Q: What does DFT-HSE06 give for Ag on Ca's site in CaF2 [Fm-3m] (remark: this charge state isn't settled)?
A: The distance from the Ag atom to its nearest neighbour, F (charge +2) is 2.17 Å, the displacement of the Ag atom from the lattice site (charge +2) is 0.00 Å, the distance from the Ag atom to its nearest neighbour, F (charge +1) is 2.12 Å, the displacement of the Ag atom from the lattice site (charge +1) is 0.00 Å, the distance from the Ag atom to its nearest neighbour, F (charge 0) is 2.18 Å and the displacement of the Ag atom from the lattice site (charge 0) is 0.00 Å.